DFT results

When Nᵢ migration in zircon-type hafnium orthosilicate in I4₁/amd (charge state +3) is calculated with DFT-HSE06, the migration barrier in all three dimensions is 2.66 eV.
When V_Ni migration in α-nickel(II) orthosilicate (ion charge: 2, path: the easiest) is calculated with r²SCAN+U on a learned potential's paths, the migration barrier E_m is 1.02 eV.
When Mnᵢ migration in zinc-blende ZnTe (charge state +2, unpaired electrons: 5) is calculated with RPA+ on HSE06's orbitals (remark: this method missed its lab check), the migration energy for three-dimensional diffusion is 0.58 eV.
We ran DFT-r2SCAN on Siᵢ migration in wurtzite zinc(II) oxide in P6₃mc (charge state +4) and found that its migration energy for two-dimensional diffusion in the (0 0 1) plane is 2.39 eV and its migration barrier ΔE_m in all three dimensions (upper limit) is 2.44 eV.
When H migration by the interstitial mechanism in Cu2O (cuprite, charge -1) is calculated with CCSD(T) embedded in RPA+ (remark: The lowest form's or the saddle's largest moves, in the smaller cell and then in HSE06, add up to over 0.8 Å, so HSE06's value is less sure; this method missed its lab check), the migration energy for three-dimensional diffusion is 0.20 eV.
When Mo migration by the interstitial mechanism in ZnS (zinc-blende, charge 0) is calculated with RPA+ on HSE06's orbitals (remark: At the highest saddle the closed shell isn't the lowest electronic state; If the spin changes on the way, to 4 unpaired electrons, the barrier in r2SCAN could be as low as 0.73 eV; If the spin changes on the way, to 4 unpaired electrons, the barrier in HSE06 could be as low as 0.77 eV; If the spin changes on the way, to 2 unpaired electrons, the barrier in r2SCAN in the smaller cell could be as low as 1.20 eV; this method missed its lab check), the migration energy for three-dimensional diffusion is 1.99 eV.
We ran RPA+ on r²SCAN's orbitals on Ruᵢ migration in corundum aluminum oxide (charge state +2) (remark: At the highest saddle the closed shell isn't the lowest electronic state; this method missed its lab check) and found that its migration barrier along [0 0 1] is 4.55 eV.
We ran DFT-HSE06 on Feᵢ migration in bixbyite scandia in Ia3̄ (charge state +1, unpaired electrons: 3) and found that its migration barrier in all three dimensions is 1.35 eV.